With MACE-MPA-0 (machine-learned potential), we obtain for In2SSe in Pmn21 (biaxially strained by -1.6% in the (001) plane) a volume of 26 Å3/atom.

With PET-MAD-S 1.6 (machine-learned potential), we obtain for Al2GaLuS6 in R3 a volume of 19 Å3/atom.